First-principles data

formula	symmetry	case	observed	theory	remark	surface energy [J/m²]
(10-10)-oriented hexagonal VMoN₂ surface	P6₃/mmc, hexagonal	7.3 Å film	-	PET-OMat-S (machine-learned potential)	-	2.30
(0 0 1)-oriented fcc La surface	Fm-3m, cubic	12.8 Å film	-	r²SCAN	-	0.72
(0 1 0)-oriented MnP-type NiGe surface	-	5.1 Å film	-	PBEsol	doubtful: it includes the strain energy of another functional's geometry	1.70
A-type Y2O3	P-3m1	(0001) surface, 5.9 Å film	Y2O3 (cubic, Ia-3): mean surface energy = 1.66 J/m² (surface enthalpy)	PET-OMAD-S (machine-learned potential)	-	0.86
(1 1 0)-oriented tetragonal PtNiGeSi surface	P4mm, tetragonal	7.1 Å film	-	PBEsol	-	0.83
(1 0 0)-oriented tetragonal GaBi surface	P4/nmm, tetragonal	11.7 Å film	-	PBEsol	doubtful: it includes the strain energy of another functional's geometry	0.55
(0 0 1)-oriented B20 PtAl surface	-	9.7 Å film	-	r²SCAN	-	1.55
(11-20)-oriented rhombohedral VWCN surface	R3m, rhombohedral	9.1 Å film	-	PBE	-	2.11
WC-type NbN	P-6m2	(11-20) surface, 8.9 Å film	-	PBEsol	doubtful: it includes the strain energy of another functional's geometry	3.20
(1 0 0)-oriented tetragonal CsPbBr₃ surface	I4/mcm, tetragonal	11.9 Å film	-	PET-MAD-S 1.6 (machine-learned potential)	-	0.13
(11-20)-oriented rhombohedral Zr₄CN₃ surface	R-3m, rhombohedral	4.9 Å film	-	PBE	-	2.87
(0 1 0)-oriented monoclinic Co₄HfZrSi₄ surface	C2/m, monoclinic	3.7 Å film	-	WC	doubtful: it includes the strain energy of another functional's geometry	2.73